First-principles data

We ran r2SCAN on Ru<sub>2</sub>ZrAl(110) (#225) and found that its work function is 4.39 eV.

We ran r2SCAN on the (011) surface of La2Ru3Ge5 (Ibam) and found that its work function is 3.85 eV.

When the (310) surface of antiperovskite Fe3InN (Pm-3m) is calculated with r2SCAN, the work function is 4.26 eV.

When the (201) surface of NaPaPd6 (P4/mmm) is calculated with r2SCAN, the work function is 3.91 eV.

When Ta<sub>4</sub>Ir<sub>2</sub>N(100) (#227) is calculated with r2SCAN, the work function is 3.84 eV.

We ran r2SCAN+rVV10 on CsAgHfTe<sub>3</sub>(010) (#63) and found that its work function is 1.85 eV.

We ran r2SCAN+rVV10 on AgCdZnTe<sub>3</sub>(10-12) (#164) and found that its work function is 5.11 eV.

When La<sub>4</sub>Mg<sub>7</sub>Ge<sub>6</sub>(20-1) (#12) is calculated with r2SCAN, the work function is 2.93 eV.

When Nb<sub>3</sub>S<sub>5</sub>(001) (#86) is calculated with r2SCAN, the work function is 4.87 eV.

We ran r2SCAN on Ni<sub>2</sub>PtAl<sub>3</sub>(001) (#65) (no spin) and found that its work function is 4.39 eV.

We ran r2SCAN on ZrOsTe(110) (#216) and found that its work function is 3.72 eV.

We ran r2SCAN+rVV10 on the (110) surface of RhPdIn2 (Fm-3m) and found that its work function is 4.68 eV.

We ran r2SCAN on B2 MgAu(221) and found that its work function is 3.91 eV.

When ScRu<sub>2</sub>Al(110) (#225) is calculated with r2SCAN, the work function is 4.39 eV.

We ran r2SCAN on the (112) surface of CaRhAl (Pnma) and found that its work function is 3.44 eV.

We ran r2SCAN+rVV10 on SrNb<sub>2</sub>Se<sub>4</sub>(010) (#11) and found that its work function is 1.78 eV.

We ran r2SCAN on HfMo<sub>7</sub>(11-2) (#12) and found that its work function is 3.76 eV.

We ran r2SCAN on LaTi<sub>3</sub>TaN<sub>5</sub>(103) (#59) and found that its work function is 2.82 eV.

When Pd<sub>5</sub>AgAu<sub>3</sub>In(40-3) (#12) is calculated with r2SCAN, the work function is 4.99 eV.

When HfMoSi(112) (#62) is calculated with r2SCAN, the work function is 4.26 eV.

We ran r2SCAN on the (021) surface of Zr2RhB6 (Pbam) and found that its work function is 4.04 eV.

We ran r2SCAN on AcPbGe(131) (#63) and found that its work function is 3.23 eV.

When PtIn(510) (#12) is calculated with r2SCAN, the work function is 4.56 eV.

We ran r2SCAN on MgTaRuIr(110) (#216) and found that its work function is 4.50 eV.